With ωB97M-V//ωB97X-D3(BJ), we obtain for gaseous Nb(SiMe3)Cl4 (name: tetrachloro(trimethylsilyl)niobium) a Nb 4d share of the extra electron's orbital in the relaxed anion of 75 %, a Cl 3p share of the extra electron's orbital in the relaxed anion of 20 %, a share of the extra electron's orbital in the relaxed anion that lies outside the free atoms' occupied shells of 5 % and a root-mean-square radius of the extra electron's orbital in the relaxed anion of 1.6 Å.